Simulation summary

| Formula | Method | Remark | Schottky barrier Φ_n [eV] | Schottky barrier Φ_p [eV] |
|---|---|---|---|---|
| P63/mmc La(0001) on Pbcn CaB2O4(001) | r²SCAN+rVV10 with HSE06 band edges | this method failed a lab check: a barrier's change between two metals on one substrate | 1.69 | 5.53 |
| CdSe(101̄0)–PtGa₂ interface | r²SCAN with HSE06 band edges | this method failed a lab check: a barrier's change between two contacts on one III–V crystal; this method failed a lab check: a barrier's change between two nitrides or other such compounds on Si or Ge | 0.09 | 1.32 |
| Pm3̄m Ca₃PN(110) covered by P4₁2₁2 Ti₅Si₄(101) | r²SCAN+rVV10 with HSE06 band edges | this method failed a lab check: a barrier's change between two metals on one substrate | 1.24 | 0.38 |
| CdZnTe₂(110)–TiSi₂ interface | r²SCAN with HSE06 band edges | this method failed a lab check: a barrier's change between two contacts on one III–V crystal; this method failed a lab check: a barrier's change between two nitrides or other such compounds on Si or Ge | 0.65 | 0.83 |